InSc₄BN₆ in P3m1; PET-OMat-S (machine-learned potential); formation energy -1.05 eV per atom
MoW₃O₁₂ in I4mm, +1.5% biaxial (100) strain at constant perpendicular cell length; DFT (PBEsol); mean distance to the nearest neighbour 1.832 Å; shortest distance from Mo to its first shell of neighbours 1.731 Å; longest distance from Mo to its first shell of neighbours 1.927 Å